Computed values

In2GeSiO7 in Cm by PBE → mean electron mass 0.29 m_e
Ba₂O₆SnTi in Amm2, orthorhombic by PBE (remark: doubtful) → hole mass (harmonic mean over directions) 1.143 m_e
MoNTi in I4₁md, tetragonal, +1.6% biaxial strain in the (001) plane by SevenNet-l3i5 (machine-learned potential) → energy relative to the unstrained cell 8.017 meV/atom, mean in-plane stress, positive in tension 6.260 GPa
IrNiRu₂ in P2/m, monoclinic by PBEsol → volume 12.9 Å³/atom
NbW2Mo in P2/m, +2% biaxial strain in the (001) plane by r²SCAN → volume 16.7 Å³/atom
LiMgPdSn-type CoFeRuSi by PBE (remark: doubtful) → density of states within about 0.2 eV of the Fermi level 0.429 states/eV per atom, spin polarisation near the Fermi level -20.15 %
rhombohedral double perovskite Ba₂BiO₆Sb, +0.8% biaxial strain in the (10-10) plane by PBEsol → lowest optical phonon at the zone centre (negative if imaginary) 52.80 cm⁻¹
B2 AuMg by r²SCAN → energy of formation -0.62 eV/atom
HfO₆SnSr₂ in I4/m, tetragonal by PBEsol → lowest optical phonon at the zone centre (negative if imaginary) -77.98 cm⁻¹
anatase O₂Ti by PBE → static permittivity 59.4; vs observed: static permittivity = 31 (anatase)
CdGa₄O₈Zn in C2/m, monoclinic, -0.5% biaxial strain in the (001) plane by PBE → calculated smallest direct gap 0.777 eV
hcp Co in P63/mmc, at 20 GPa by PET-OMat-S (machine-learned potential) → lowest optical phonon at the zone centre (negative if imaginary) 231.0 cm⁻¹
HfNi2Sb in P63/mmc, +1.5% biaxial strain in the (11-20) plane by MACE-MPA-0 (machine-learned potential) → volume 16.1 Å³/atom
GaInLu₂O₆ in P3̄m1, trigonal by HSE06 → calculated band gap 2.79 eV
CdHg₅Te₆ in Pm, monoclinic by Stillinger-Weber (force field) (remark: without LO-TO splitting) → top optical phonon 192 cm-1
TiBiFe2O6 in R3 by PBE → net moment 0.01 μB/atom
GaInSeTe in R3m, rhombohedral, +1% biaxial strain in the (0001) plane by PBE+D3(BJ) → lattice constant a 4.089 Å, lattice constant c 24.65 Å, density 5.459 g/cm³, mean distance to the nearest neighbour 2.648 Å, shortest distance from Te to its first shell of neighbours 2.807 Å, longest distance from Te to its first shell of neighbours 2.807 Å
Cd₂CrO₄ in I4/mmm, tetragonal by PET-OMat-S (machine-learned potential) (remark: without LO-TO splitting) → top optical phonon 649 cm-1
LuNbO₄ in P4̄m2, tetragonal by r²SCAN → lowest optical phonon at the zone centre (negative if imaginary) -188.9 cm⁻¹
GeMg₂O₆Sn in Cm, monoclinic, -1.6% biaxial strain in the (100) plane by MACE-MPA-0 (machine-learned potential) → energy relative to the unstrained cell 3.564 meV/atom, mean in-plane stress, positive in tension -2.962 GPa
HLiNb₂O₆ in R3, rhombohedral, at 1.5 GPa by PBEsol → change in volume -0.916 %
MoNi in P6̄m2, hexagonal by SevenNet-0 (machine-learned potential) (remark: doubtful: the cell is unstable against strain in DFT) → elastic constant C44 43.05 GPa, Poisson's ratio (Hill average) 0.461
NbTa₅ in Pmm2, orthorhombic by PET-OMAD-S (machine-learned potential) → volume 18.0 Å³/atom
InSe₂Ta in P6̄m2, hexagonal by PBEsol → volume 23.0 Å³/atom